Computed values

Formula	Symmetry	Functional	Result
MnSO3·3H2O	P212121	r2SCAN+U+rVV10	electron mass (along a) 1.0 m_e; electron mass (along c) 2.6 m_e; electron mass (along b) 3.6 m_e
monoclinic Ba2O6PaTl	#12	DFT-r2SCAN	electron mass (at 11° from the normal to the bc plane) 2.2 m_e; electron mass (at 11° from c) 3.4 m_e; electron mass (along b) 8.0 m_e
Rb7NbAs4	Pmn21	r2SCAN+rVV10	electron mass (along a) 3.4 m_e; electron mass (along c) 3.4 m_e; electron mass (along b) 9.7 m_e
rhombohedral ClCs4P	#166	r2SCAN+rVV10	electron mass (in the ab plane) 0.33 m_e; electron mass (along c) 0.20 m_e
rhombohedral O4Pa2Se	#166	DFT-r2SCAN	electron mass (in the ab plane) 9.0 m_e; electron mass (along c) 2.7 m_e
orthorhombic AlCa2O5Rh	#36	DFT-r2SCAN	electron mass (along a) 0.76 m_e; electron mass (along c) 1.3 m_e; electron mass (along b) 42 m_e
tetragonal BiO6PtSc	#102	DFT-r2SCAN	electron mass (in the ab plane) 0.47 m_e; electron mass (along c) 0.62 m_e
rhombohedral KSe2Y	#166	r2SCAN+rVV10	electron mass (in the ab plane) 0.48 m_e; electron mass (along c) 0.74 m_e
monoclinic AcNd2Rb3S6	#12	r2SCAN+rVV10	electron mass (along b) 0.53 m_e; electron mass (at 6° from the normal to the bc plane) 0.56 m_e; electron mass (at 6° from c) 0.70 m_e
tetragonal BiLi3O4	#136	DFT-r2SCAN	electron mass (in the ab plane) 0.64 m_e; electron mass (along c) 0.52 m_e
triclinic Br4CuKNa	#2	r2SCAN+rVV10	electron mass (along a) 0.70 m_e; electron mass (along [011]) 40 m_e
SmV2O6(IO3)	Pbcm	DFT-r2SCAN	electron mass (along c) 1.8 m_e; electron mass (along a) 34 m_e
K2NdYS4	P2/m	r2SCAN+rVV10	electron mass (along b) 0.52 m_e; electron mass (at 2° from a) 0.57 m_e; electron mass (at 2° from the normal to the ab plane) 0.78 m_e
rhombohedral K3Pr3S8Zr	#166	r2SCAN+rVV10	electron mass (in the ab plane) 0.51 m_e; electron mass (along c) 1.9 m_e
monoclinic AsBi2NSr6	#14	r2SCAN+rVV10	electron mass (along b) 0.12 m_e; electron mass (at 8° from the normal to the ab plane) 0.13 m_e; electron mass (at 8° from a) 0.15 m_e
monoclinic BrClCs4F2	#10	r2SCAN+rVV10	electron mass (at 2° from the normal to the ab plane) 0.44 m_e; electron mass (across that direction) 0.41 m_e